Simulation summary

According to ωB97M-V//ωB97X-D3(BJ), the gas-phase oxidative addition of CH3OH to Pt(CH3)2(CO)2 to form PtH(CH3O)(CH3)2(CO)2 has an Eckart tunneling correction factor for the highest transition state at 100 °C of 3.6, an Eckart tunneling correction factor for the highest transition state at 200 °C of 2.1, an Eckart tunneling correction factor for the highest transition state at 300 °C of 1.6 and an Eckart tunneling correction factor for the highest transition state at 400 °C of 1.4. At the ωB97M-V//ωB97X-D3(BJ) level, the gas-phase protolysis Ni(dmap)2 + N2H4 → Ni(NH2NH)(dmap) + Hdmap (Hdmap: 1-dimethylamino-2-propanol, dmap: 1-dimethylamino-2-propoxide) (remark: spin-contaminated) shows an Eckart tunneling correction factor for the highest transition state at 100 °C of 1, an Eckart tunneling correction factor for the highest transition state at 200 °C of 1, an Eckart tunneling correction factor for the highest transition state at 300 °C of 1 and an Eckart tunneling correction factor for the highest transition state at 400 °C of 1. According to ωB97M-V//ωB97X-D3(BJ), the gas-phase ligand exchange Sc(Me-amd)Cp2 + SiH2Cl2 → ScCp2Cl + SiH2ClN(C(CH3)(NCH3))(CH3) (Me-amd: N,N'-dimethylacetamidinate) has an Eckart tunneling correction factor for the highest transition state at 100 °C of 1, an Eckart tunneling correction factor for the highest transition state at 200 °C of 1, an Eckart tunneling correction factor for the highest transition state at 300 °C of 1 and an Eckart tunneling correction factor for the highest transition state at 400 °C of 1. At the ωB97M-V//ωB97X-D3(BJ) level, the gas-phase oxidative addition of CH3OH to IrCl(CO)2 to form IrH(CH3O)Cl(CO)2 shows an Eckart tunneling correction factor for the highest transition state at 100 °C of 2.6, an Eckart tunneling correction factor for the highest transition state at 200 °C of 1.8, an Eckart tunneling correction factor for the highest transition state at 300 °C of 1.5 and an Eckart tunneling correction factor for the highest transition state at 400 °C of 1.3. At the ωB97M-V//ωB97X-D3(BJ) level, the reaction of GeH(NH2)3 with NH3 to form Ge(NH2)4 and H2 in the gas phase shows an Eckart tunneling correction factor for the highest transition state at 100 °C of 3.7, an Eckart tunneling correction factor for the highest transition state at 200 °C of 2.1, an Eckart tunneling correction factor for the highest transition state at 300 °C of 1.6 and an Eckart tunneling correction factor for the highest transition state at 400 °C of 1.4. At the ωB97M-V//ωB97X-D3(BJ) level, the exchange reaction Mo(CH2CHCH2)4(g) + SiH2Cl2(g) → Mo(CH2CHCH2)3Cl(g) + SiH2ClCH2CHCH2(g) shows an Eckart tunneling correction factor for the highest transition state at 100 °C of 1, an Eckart tunneling correction factor for the highest transition state at 200 °C of 1, an Eckart tunneling correction factor for the highest transition state at 300 °C of 1 and an Eckart tunneling correction factor for the highest transition state at 400 °C of 1. According to ωB97M-V//ωB97X-D3(BJ), the gas-phase oxidative addition of H2O to CuI to form CuH(OH)I has an Eckart tunneling correction factor at 100 °C for the highest transition state on the triplet path of 2.7, an Eckart tunneling correction factor at 200 °C for the highest transition state on the triplet path of 1.8, an Eckart tunneling correction factor at 300 °C for the highest transition state on the triplet path of 1.5 and an Eckart tunneling correction factor at 400 °C for the highest transition state on the triplet path of 1.3. At the ωB97M-V//ωB97X-D3(BJ) level, the reaction Mo(CH2CHCH2)4(g) + Si2H6(g) → Mo(CH2CHCH2)3(SiH3)(g) + SiH3CH2CHCH2(g) shows an Eckart tunneling correction factor for the highest transition state at 100 °C of 1, an Eckart tunneling correction factor for the highest transition state at 200 °C of 1, an Eckart tunneling correction factor for the highest transition state at 300 °C of 1 and an Eckart tunneling correction factor for the highest transition state at 400 °C of 1. At the ωB97M-V//ωB97X-D3(BJ) level, SiH2Br2(g) + SiH4(g) → 2 SiH3Br(g) shows an Eckart tunneling correction factor for the highest transition state at 100 °C of 1, an Eckart tunneling correction factor for the highest transition state at 200 °C of 1, an Eckart tunneling correction factor for the highest transition state at 300 °C of 1 and an Eckart tunneling correction factor for the highest transition state at 400 °C of 1. According to ωB97M-V//ωB97X-D3(BJ), the exchange reaction SiH3OCH3(g) + AlH3(g) → SiH4(g) + AlH2(CH3O)(g) has an Eckart tunneling correction factor for the highest transition state at 100 °C of 1, an Eckart tunneling correction factor for the highest transition state at 200 °C of 1, an Eckart tunneling correction factor for the highest transition state at 300 °C of 1 and an Eckart tunneling correction factor for the highest transition state at 400 °C of 1. At the ωB97M-V//ωB97X-D3(BJ) level, the gas-phase ligand exchange Mo((CH3)3CN)2(N(CH3)2)2 + SiH(CH3)3 → MoH((CH3)3CN)2(N(CH3)2) + Si(CH3)3(N(CH3)2) shows an Eckart tunneling correction factor for the highest transition state at 100 °C of 1, an Eckart tunneling correction factor for the highest transition state at 200 °C of 1, an Eckart tunneling correction factor for the highest transition state at 300 °C of 1 and an Eckart tunneling correction factor for the highest transition state at 400 °C of 1. According to ωB97M-V//ωB97X-D3(BJ), the gas-phase ligand exchange VOCl3 + Al(N(CH3)2)3 → VO(N(CH3)2)Cl2 + Al(N(CH3)2)2Cl has an Eckart tunneling correction factor for the highest transition state at 100 °C of 1, an Eckart tunneling correction factor for the highest transition state at 200 °C of 1, an Eckart tunneling correction factor for the highest transition state at 300 °C of 1 and an Eckart tunneling correction factor for the highest transition state at 400 °C of 1. According to ωB97M-V//ωB97X-D3(BJ), the exchange reaction HfHI3(g) + SiH4(g) → HfH2I2(g) + SiH3I(g) has an Eckart tunneling correction factor for the highest transition state at 100 °C of 1, an Eckart tunneling correction factor for the highest transition state at 200 °C of 1, an Eckart tunneling correction factor for the highest transition state at 300 °C of 1 and an Eckart tunneling correction factor for the highest transition state at 400 °C of 1. According to ωB97M-V//ωB97X-D3(BJ), the homogeneous gas reaction RuCl4 + CH3 → RuCl3 + CH3Cl (abstraction route) has a κ_Eckart at the highest TS (100 °C, quartet path) of 1, a κ_Eckart at the highest TS (200 °C, quartet path) of 1, a κ_Eckart at the highest TS (300 °C, quartet path) of 1 and a κ_Eckart at the highest TS (400 °C, quartet path) of 1. According to ωB97M-V//ωB97X-D3(BJ), the ligand-exchange reaction (COD)Ru(CH2CHCH2)2 + SiH2Cl2 → (COD)Ru(CH2CHCH2)Cl + SiH2ClCH2CHCH2 in the gas phase (cod: 1,5-cyclooctadiene) has an Eckart tunneling correction factor for the highest transition state at 100 °C of 1.1, an Eckart tunneling correction factor for the highest transition state at 200 °C of 1, an Eckart tunneling correction factor for the highest transition state at 300 °C of 1 and an Eckart tunneling correction factor for the highest transition state at 400 °C of 1. According to ωB97M-V//ωB97X-D3(BJ), the reaction of Nb(CH3O)5 with N2H4 to form Nb(NH2NH)(CH3O)4 and CH3OH in the gas phase has an Eckart tunneling correction factor for the highest transition state at 100 °C of 1, an Eckart tunneling correction factor for the highest transition state at 200 °C of 1, an Eckart tunneling correction factor for the highest transition state at 300 °C of 1 and an Eckart tunneling correction factor for the highest transition state at 400 °C of 1. According to ωB97M-V//ωB97X-D3(BJ), the gas-phase protolysis SiCl3CH3 + HCl → SiCl4 + CH4 has an Eckart tunneling correction factor for the highest transition state at 100 °C of 1.4, an Eckart tunneling correction factor for the highest transition state at 200 °C of 1.2, an Eckart tunneling correction factor for the highest transition state at 300 °C of 1.1 and an Eckart tunneling correction factor for the highest transition state at 400 °C of 1.1. According to ωB97M-V//ωB97X-D3(BJ), the gas-phase ligand exchange SiH2I2 + BBr3 → SiHBrI2 + BHBr2 has an Eckart tunneling correction factor for the highest transition state at 100 °C of 1, an Eckart tunneling correction factor for the highest transition state at 200 °C of 1, an Eckart tunneling correction factor for the highest transition state at 300 °C of 1 and an Eckart tunneling correction factor for the highest transition state at 400 °C of 1. According to ωB97M-V//ωB97X-D3(BJ), the exchange reaction Sn(CH3)4(g) + AlCl3(g) → Sn(CH3)3Cl(g) + Al(CH3)Cl2(g) has an Eckart tunneling correction factor for the highest transition state at 100 °C of 1, an Eckart tunneling correction factor for the highest transition state at 200 °C of 1, an Eckart tunneling correction factor for the highest transition state at 300 °C of 1 and an Eckart tunneling correction factor for the highest transition state at 400 °C of 1. At the ωB97M-V//ωB97X-D3(BJ) level, the exchange reaction ScCl3(g) + SiF4(g) → ScCl2F(g) + SiClF3(g) shows an Eckart tunneling correction factor for the highest transition state at 100 °C of 1, an Eckart tunneling correction factor for the highest transition state at 200 °C of 1, an Eckart tunneling correction factor for the highest transition state at 300 °C of 1 and an Eckart tunneling correction factor for the highest transition state at 400 °C of 1. At the ωB97M-V//ωB97X-D3(BJ) level, the homogeneous gas reaction TiF4 + GeH3 → TiF3 + GeH3F (abstraction route) shows an Eckart tunneling correction factor for the highest transition state at 100 °C of 1, an Eckart tunneling correction factor for the highest transition state at 200 °C of 1, an Eckart tunneling correction factor for the highest transition state at 300 °C of 1 and an Eckart tunneling correction factor for the highest transition state at 400 °C of 1. At the ωB97M-V//ωB97X-D3(BJ) level, the reaction of GeCl4 with H2O2 to form GeCl3OOH and HCl in the gas phase shows an Eckart tunneling correction factor for the highest transition state at 100 °C of 1.3, an Eckart tunneling correction factor for the highest transition state at 200 °C of 1.2, an Eckart tunneling correction factor for the highest transition state at 300 °C of 1.1 and an Eckart tunneling correction factor for the highest transition state at 400 °C of 1.1. At the ωB97M-V//ωB97X-D3(BJ) level, the NiH(tmeda)Cl + SiCl(CH3)3 product channel of the gas-phase Ni(tmeda)Cl2 + SiH(CH3)3 reaction (tmeda: tetramethylethylenediamine) shows an Eckart tunneling correction factor for the highest transition state at 100 °C of 1, an Eckart tunneling correction factor for the highest transition state at 200 °C of 1, an Eckart tunneling correction factor for the highest transition state at 300 °C of 1 and an Eckart tunneling correction factor for the highest transition state at 400 °C of 1. At the ωB97M-V//ωB97X-D3(BJ) level, the protolysis reaction ZrCl4(g) + (CH3)2NNH2(g) → Zr(CH3N(CH3)NH)Cl3(g) + HCl(g) shows an Eckart tunneling correction factor for the highest transition state at 100 °C of 1, an Eckart tunneling correction factor for the highest transition state at 200 °C of 1, an Eckart tunneling correction factor for the highest transition state at 300 °C of 1 and an Eckart tunneling correction factor for the highest transition state at 400 °C of 1.